At the r²SCAN level, sodium hexafluoroindate (Fm$\bar{3}$m, No. 225) shows a mean electron effective mass of 0.58 electron masses.
Measurements on unstrained FeOCl (Pmmn) find a band gap of 1.9 eV. According to HSE03, FeOCl (P2/c) (-1.5% uniaxial strain along [100]) has a computed band gap of 2.67 eV.